Simulation summary

* monolayer HfNI stacked on monolayer WTeS: r²SCAN+rVV10 with HSE06 band edges (remark: this method failed a lab check: barrier for holes) hole barrier from the lower sheet into the upper -0.783 eV
* monolayer Mo0.5W0.5Te2 stacked on monolayer PtSeS: r²SCAN+rVV10 with HSE06 band edges (remark: this method failed a lab check: barrier for holes) hole barrier from the lower sheet into the upper -1.646 eV